At the ωB97M-V//ωB97X-D3(BJ) level, gaseous HfCl2(Me-amd) (name: dichloro(N,N'-dimethylacetamidinato)hafnium) (remark: not checked against measurements) shows an adiabatic electron affinity EA_ad of 0.56 eV.

According to PBE0-D3(BJ)//ωB97X-D3(BJ), gaseous AlHMeCl (name: chlorohydrido(methyl)aluminium) (remark: not checked against measurements) has an adiabatic electron affinity EA_ad of 0.54 eV and a VDE (anion) of 1.43 eV.

At the PBE0-D3(BJ)//ωB97X-D3(BJ) level, gaseous Mo(O2CH) (name: (formato)molybdenum) (remark: not checked against measurements; a ground state's spin is unsure) shows an adiabatic electron affinity EA_ad of 1.02 eV and a VDE (anion) of 1.52 eV.

At the ωB97M-V//ωB97X-D3(BJ) level, gaseous TiMeF2 (name: difluoro(methyl)titanium) (remark: not checked against measurements; a ground state's spin is unsure) shows an adiabatic electron affinity EA_ad of 0.85 eV and a VDE (anion) of 1.17 eV.

According to PBE0-D3(BJ)//ωB97X-D3(BJ), gaseous Ge(NMe2) (name: (dimethylamido)germanium) (remark: not checked against measurements; a ground state's spin is unsure) has an adiabatic electron affinity EA_ad of 0.38 eV and a VDE (anion) of 0.65 eV.

At the ωB97M-V//ωB97X-D3(BJ) level, gaseous Si(OMe)(OEt) (name: ethoxo(methoxo)silicon) (remark: not checked against measurements; more diffuse functions might bind the anion more; the ion is at best metastable) shows an adiabatic electron affinity EA_ad of -0.31 eV and a VDE (anion) of 0.00 eV.

At the ωB97M-V//ωB97X-D3(BJ) level, gaseous MoOCl2(OMe2) (name: dichloro(dimethyl ether)oxomolybdenum) (remark: not checked against measurements) shows an AEA to a weakly bound anionic complex of fragments of 1.53 eV.

According to ωB97M-V//ωB97X-D3(BJ), gaseous CoI(CO) (name: carbonyliodocobalt) (remark: not checked against measurements; unsure, as CCSD(T) disagrees; spin-contaminated) has an adiabatic electron affinity EA_ad of 1.72 eV.

At the CCSD(T)//ωB97X-D3(BJ) level, gaseous GaMe3(OH2) (name: aquatrimethylgallium) (remark: not checked against measurements; the ion is at best metastable; a dipole-bound anion wouldn't show in this basis) shows an AEA to a weakly bound anionic complex of fragments of -0.13 eV.

At the CCSD(T)//ωB97X-D3(BJ) level, gaseous Ru(OH) (name: hydroxoruthenium) (remark: not checked against measurements; a ground state's spin is unsure) shows an adiabatic electron affinity EA_ad of 1.24 eV.

At the ωB97M-V//ωB97X-D3(BJ) level, gaseous PCl(OSiMe3) (name: chloro(trimethylsiloxo)phosphorus) (remark: not checked against measurements) shows an adiabatic electron affinity EA_ad of 1.04 eV.

According to CCSD(T)//ωB97X-D3(BJ), gaseous BCl2Br (name: bromodichloroborane) (remark: not checked against measurements) has an adiabatic electron affinity EA_ad of 0.65 eV and a VDE (anion) of 1.80 eV.

According to ωB97M-V//ωB97X-D3(BJ), gaseous Hf(CF3)Cl2 (name: dichloro(trifluoromethyl)hafnium) (remark: not checked against measurements; spin-contaminated) has an adiabatic electron affinity EA_ad of 1.64 eV.

According to B2GP-PLYP-D3(BJ)//ωB97X-D3(BJ), gaseous Cu(nacnac)(CO) (name: carbonyl(N,N'-dimethyl-2,4-pentanediiminato)copper) (remark: not checked against measurements; more diffuse functions might bind the anion more; the ion is at best metastable) has an adiabatic electron affinity EA_ad of -0.50 eV and a VDE (anion) of -0.24 eV.

According to r2SCAN-D4//ωB97X-D3(BJ), gaseous Ti(NH2)(NMe2)2 (name: amidobis(dimethylamido)titanium) (remark: not checked against measurements; a ground state's spin is unsure; the ion is at best metastable) has an adiabatic electron affinity EA_ad of -0.05 eV and a VDE (anion) of 0.43 eV.

According to B2GP-PLYP-D3(BJ)//ωB97X-D3(BJ), gaseous ZrCpMe (name: (cyclopentadienyl)(methyl)zirconium) (remark: not checked against measurements; a ground state's spin is unsure) has an adiabatic electron affinity EA_ad of 0.41 eV and a VDE (anion) of 0.42 eV.

At the ωB97M-V//ωB97X-D3(BJ) level, gaseous CH3CH2CH2CH2NH (remark: not checked against measurements) shows an adiabatic electron affinity EA_ad of 0.61 eV.

At the CCSD(T)//ωB97X-D3(BJ) level, gaseous TeOF (name: fluorooxotellurium) shows an adiabatic electron affinity EA_ad of 1.98 eV.

At the ωB97M-V//ωB97X-D3(BJ) level, gaseous CH3OCH2CH2 (remark: not checked against measurements) shows an AEA to a weakly bound anionic complex of fragments of 1.06 eV.

According to PBE0-D3(BJ)//ωB97X-D3(BJ), gaseous MoOCl (name: chlorooxomolybdenum) (remark: not checked against measurements; a ground state's spin is unsure) has an adiabatic electron affinity EA_ad of 1.29 eV and a VDE (anion) of 1.33 eV.

At the ωB97M-V//ωB97X-D3(BJ) level, gaseous C6H4N3 (SMILES c1ccc2c(c1)[N]N=N2) (remark: not checked against measurements) shows an adiabatic electron affinity EA_ad of 3.49 eV.

At the ωB97M-V//ωB97X-D3(BJ) level, gaseous CMe (name: methylcarbon) shows an adiabatic electron affinity EA_ad of 0.46 eV.

According to PBE0-D3(BJ)//ωB97X-D3(BJ), gaseous SO(OH)2 (name: sulfurous acid) (remark: not checked against measurements) has an AEA to a weakly bound anionic complex of fragments of 1.92 eV and an anion VDE (anion is a weakly bound complex of fragments) of 2.33 eV.

At the ωB97M-V//ωB97X-D3(BJ) level, gaseous CH3OCHCH2OCH3 (remark: not checked against measurements) shows an AEA to a weakly bound anionic complex of fragments of 1.28 eV.